A15 Fe, under biaxial strain of +1.2% in the (001) plane
functional: r2SCAN
electronic density of states near the Fermi level (within about 0.2 eV): 0.773 states/eV per atom
spin polarization around the Fermi energy: -69.15 %
max. atomic spin moment ms: 2.850 μ_B
strain energy per atom: 4.185 meV/atom
average in-plane normal stress (+ tensile, − compressive): 4.364 GPa
experiment: unstrained Fe (γ (fcc), Fm-3m): ordered moment 0.7 μB (for Fe, approximate, metastable γ-Fe at low temperature)